First-principles data

(101̄0)-oriented NiAs-type chromium monoantimonide surface, film thickness 3.5 Å / PBEsol (remark: doubtful: it includes the strain energy of another functional's geometry) / surface energy σ: 1.15 J m⁻²
Zn₂CdMgO₄ in Pm / PBE / bulk modulus K: 114 GPa